Within r2SCAN+rVV10, the (100) surface of Ag2CdGeS4 (Pna21) is found to have an ionization energy of 6.0 eV.

Within r2SCAN meta-GGA, the (001) surface of InAlBr4 (Pnna) is found to have an ionization energy of 6.8 eV.

The (100) surface plane of rock-salt PbTe was studied in r2SCAN meta-GGA, where its ionization energy equals 4.8 eV. In experiments on PbTe (Fm-3m), the ionisation energy is 4.9 eV (photoemission threshold).

Within r2SCAN meta-GGA, the (01-12) surface of LiCuAl2O4 (P-3m1) is found to have an ionization energy of 4.4 eV.

Within r2SCAN meta-GGA, the (10-10) surface plane of Nd₃CuSiS₇ (#173) (remark: 4f levels left out) is found to have an ionization energy of 5.7 eV.

The (0001) surface plane of CaZrO₃ (#148) was studied in r2SCAN meta-GGA, where its ionization energy equals 4.4 eV.

The (001) surface plane of Tl₂Pd₃S₄ (#69) was studied in r2SCAN meta-GGA, where its ionization energy equals 5.0 eV.

Within r2SCAN meta-GGA, the (001) surface of LuOI (P4/nmm) is found to have an ionization energy of 6.4 eV.

The (100) surface plane of ThB₄O₈ (#62) was studied in r2SCAN meta-GGA, where its ionization energy equals 6.4 eV.

Within r2SCAN meta-GGA, the (010) surface plane of Fe₄Sb₂O₉ (#55) is found to have an ionization energy of 5.7 eV.

The (10-10) surface of RbTaO3 (P63/mmc) was studied in r2SCAN meta-GGA, where its ionization energy equals 4.7 eV.

Within r2SCAN meta-GGA, the (010) surface plane of double perovskite La₂MgTiO₆ is found to have an ionization energy of 6.0 eV.

The (0001) surface plane of Bi₃Sc₃Mo₂Se₁₃ (#149) was studied in r2SCAN+rVV10, where its ionization energy equals 6.5 eV.

The (010) surface plane of LiCuZnSiS₄ (#7) was studied in r2SCAN meta-GGA, where its ionization energy equals 5.3 eV.

Within r2SCAN meta-GGA, the (010) surface of InAl3N4 (Cm) is found to have an ionization energy of 5.6 eV.

Within r2SCAN meta-GGA, the (001) surface of Tl2Ge2O5 (C2) is found to have an ionization energy of 5.5 eV.

The (120) surface plane of B₂AsP (#33) was studied in r2SCAN meta-GGA, where its ionization energy equals 5.0 eV.

Within r2SCAN meta-GGA, the (110) surface of TaSi4N7 (F-43m) is found to have an ionization energy of 6.8 eV.

Within r2SCAN+rVV10, the (0001) surface plane of BaCHF₂ (#147) is found to have an ionization energy of 4.8 eV.

The (101) surface plane of BiBO₃ (#19) was studied in r2SCAN meta-GGA, where its ionization energy equals 6.1 eV.

Within r2SCAN meta-GGA, the (010) surface plane of Hf₃Sn₇O₂₀ (#65) is found to have an ionization energy of 7.7 eV.

Within r2SCAN meta-GGA, the (010) surface plane of LaWN₃ (#33) is found to have an ionization energy of 5.2 eV.

Within r2SCAN meta-GGA, the (112) surface plane of NaCaSbO₄ (#62) is found to have an ionization energy of 5.4 eV.

Within r2SCAN meta-GGA, the (121) surface plane of ScVO₃ (#62) is found to have an ionization energy of 4.3 eV.